Calculated properties

transition state of the gas-phase ligand exchange Rh(acac)(cod) + AlCl3 → Rh(cod)Cl + Al(acac)Cl2, singlet path, step 1 of 2; acac: acetylacetonate, cod: 1,5-cyclooctadiene; ωB97X-D3(BJ); Al–O distance (bond formed in the reaction) 2.09 Å; Mayer bond order of the new Al–O bond made by the reaction 0.49